Within r2SCAN+rVV10, an unsupported (110) nanosheet comprising 8 cationic layers of orthorhombic Pca21-Hf0.5Zr0.5O2 (slab with 3 additional O per side in a 37 Å² cell forming surface peroxide, c as the polar axis, Hf planes alternating with Zr planes) (remark: not checked against measurements) is found to have an average M–O_3c bond length at the lower-vacuum-level surface of 2.07 Å, an average Bader charge of O bonded to 3 cations at the surface with the lower vacuum level of -1.31 e, a mean bond length of peroxide O bound to 1 cation (at the face with the lower vacuum level) of 2.03 Å, a mean Bader charge of peroxide O bound to 1 cation (at the face with the lower vacuum level) of -0.52 e, a mean bond length of peroxide O bound to 2 cations (at the face with the lower vacuum level) of 2.21 Å and a mean Bader charge of peroxide O bound to 2 cations (at the face with the lower vacuum level) of -0.67 e.
Within r2SCAN+rVV10, an unsupported (111) nanosheet comprising 5 cationic layers of orthorhombic Pca21-HfO2 (polar axis ∥ c, double-sided H2O adsorption at 5 per 45 Å² per face) (remark: not checked against measurements) is found to have a ⟨M–O⟩ bond length of 3-coordinated O at the positive polar (P⁺) termination of 2.10 Å, a mean Bader charge q_B of μ_3-O at the surface on the positive side of the polarization of -1.32 e, a ⟨M–O⟩ bond length of 4-coordinated O at the positive polar (P⁺) termination of 2.19 Å, a mean Bader charge q_B of μ_4-O at the surface on the positive side of the polarization of -1.34 e, an average M–OH bond length for OH attached to 1 metal center at the P+ surface of 2.12 Å and an average QTAIM charge of OH with 1 cation neighbor at the surface with positive polarization charge of -0.70 e.
a free-standing (111) film of 5 cation layers cut from polar orthorhombic (Pca21) ZrO2 (polar axis c, with 1 × (O replaced by 2 Cl) on each face per 46 Å² cell) was studied in r2SCAN+rVV10 (remark: not checked against measurements; it may have no barrier to the lower form; only metastable), where its ⟨M–O⟩ bond length of 3-coordinated O at the positive polar (P⁺) termination equals 2.13 Å, its mean Bader charge q_B of μ_3-O at the surface on the positive side of the polarization equals -1.32 e, its ⟨M–O⟩ bond length of 4-coordinated O at the positive polar (P⁺) termination equals 2.24 Å and its mean Bader charge q_B of μ_4-O at the surface on the positive side of the polarization equals -1.35 e.